Q: What does rev-vdW-DF2 give for chd adsorbed on Ru/Si-terminated CsCl-type RuSi(110) (chd: 1,3-cyclohexadiene) (remark: this method missed its lab check)?
A: The adsorption energy (negative values indicate binding) is -1.53 eV and the formation energy w.r.t. CH4(g) + H2(g) is 5.02 eV.

Q: What does HSE06 on r²SCAN geometries give for an O atom (neighbours Ga at 1.80 Å (which has 4 O), In at 2.05 Å (6 O), In at 2.16 Å (6 O); 2.2 Å from the defect) at an O vacancy (charge +2; the missing O was bonded to 1 In and 2 Ga; nearest metals Ga at 2.3 Å, In at 2.5 Å, Ga at 2.6 Å, In at 3.1 Å and In at 3.6 Å) in amorphous In-Ga-Zn oxide (In:Ga:Zn = 2:1:1) (remark: such values missed their lab check; a learned potential made the glass)?
A: The ¹⁷O quadrupolar coupling constant C_Q is 4.71 MHz and the η (EFG) is 0.57.

Task: estimate the RPBE//rev-vdW-DF2 result for the reaction RuH(PF2)2(PF3)* → Ru(PF2)2(PF3)* + H* on Ru(0001) (remark: this method puts whole depositions too far uphill; a ligand is bound by another atom than usual).
Answer: surface reaction energy ΔE, each adsorbate in its own cell 0.09 eV

Task: estimate the r²SCAN+rVV10 result for the etch step (*Si)3SiH + HF(g) + HF(g) → (*Si)3SiF + HF(g) + H2(g) (HF replacing H, with a second HF as the proton's relay) on Si(111) terminated with one H per outermost Si atom (1.15 nm² slab cell).
Answer: lower bound on the magnitude of the transition-state imaginary frequency 1046 cm⁻¹